{"compound": "211 MAX phase Nb2AlC", "method": "DFT (PBE)", "lattice parameter a [Å]": 3.114, "unit cell dimension c [Å]": 13.93, "ρ [g cm⁻³]": 6.384, "mean NN distance [Å]": 2.356, "observed": "a = 3.107, c = 13.888 Å (polycrystal, aluminium-poor samples), density = 6.5 g/cm³ (theoretical density from lattice parameters)"}
{"compound": "CuZn3O4", "space_group": "P3m1", "method": "MACE-MPA-0 (machine-learned potential)", "elastic constant C44 [GPa]": 25.58, "Poisson's ratio from the Hill-averaged bulk and shear moduli": 0.388, "aggregate compressional wave velocity VP [km/s]": 5.568, "S-wave velocity of the polycrystalline material [km/s]": 2.381, "Debye temperature derived from elastic moduli [K]": 347.3}